Crystal  Symmetry  System  Functional  Result
Hf2CuNi  Amm2, No. 38  -  hybrid DFT (HSE06)  calculated band gap 0.0 eV
LaLuScCd3  I4/mmm, No. 139  on the lattice of LaLuScAg3  HISS  density of electronic states g(E) within roughly 0.4 eV on either side of the Fermi level 0.635 states/eV per atom